r²SCAN gives the F$_{\mathrm{O}}$-H$_{\mathrm{i}}$ complex in monoclinic hafnia (charge -2, on the O site with 4 Hf at 2.14 to 2.25 Å) a Bader charge of Hf (one atom 1.8 Å from the defect's centre) of 2.60 e, a Bader charge of Hf (one atom 1.9 Å from the defect's centre) of 2.44 e, a Bader charge of O (one atom 2.3 Å from the defect's centre) of -1.33 e, a Bader charge of Hf (one atom 2.4 Å from the defect's centre) of 2.19 e, a Bader charge of Hf (one atom 2.5 Å from the defect's centre) of 2.27 e and a Bader charge of O (one atom 2.7 Å from the defect's centre) of -1.36 e. r2SCAN on r2SCAN+rVV10 geometries gives a Hf atom (in C12H29HfO4; bonded to 4 O, and to 2 O of the surface) of reacted Hf(OiPr)4 (turned into C12H29HfO4 (with H from the slab, on O)) on (101) surface of α-cristobalite SiO$_2$ with a single-silanol density of 4.9 nm⁻² (coverage 0.61 per nm²) (remark: other products may be lower) a Bader charge of Hf (ground state) of 2.64 e, a Bader charge of Hf (with the core hole, counting its charge) of 2.79 e and an adsorbate's gain of Bader electrons with the core hole (which overstates the charge transfer) of 0.21.